First-principles data

Crystal  Space group  Case  Theory  Remark  Surface energy [J/m2]
PtGeS  Pca21  (110) surface, 8.3 Å film  PET-OMat-S+D3(BJ) (machine-learned potential)  -  1.73
tetragonal RhV7  I4/mmm  (100)-oriented surface, 10.4 Å thick film  HSE06 hybrid DFT  doubtful: it includes the strain energy of another functional's geometry  2.88
tetragonal Sn2BeMgAs4  I-4  (100)-oriented surface, 11.6 Å thick film  MACE-MPA-0 (machine-learned potential)  -  0.69
rhombohedral Ga3ZnCo4  R-3m  (11-20)-oriented surface, 4.0 Å thick film  r2SCAN meta-GGA  doubtful: the cells may be in different spin or electronic states, so their differences needn't come from the stated change  1.54